Computed values

Formula & Symmetry & Theory & Result \\
\hline
Rb3UI2Br6 & C2/m & r2SCAN+U & m$_e$* (5° from [10$\bar{1}$]) 14 m₀ \\
Ag3AlSe3 & P21/c & r2SCAN+rVV10 & conduction-band effective mass at 2° from the c axis 0.26 m₀; effective electron mass at 2° to the a* axis 0.32 m₀; m$_e$*[010] 0.33 m₀ \\
La$_2$AcPuO$_8$ & P2/m & r2SCAN & electron mass 17° off the ab-plane normal 3.1 m₀; m$_e$* at 17° from a 7.6 m₀ \\
SiOF$_2$ & Pnna & r2SCAN+rVV10 & m$_e$*[010] 0.60 m₀; electron effective mass m$_e$* along the a direction 0.65 m₀; conduction-band effective mass along c 0.67 m₀ \\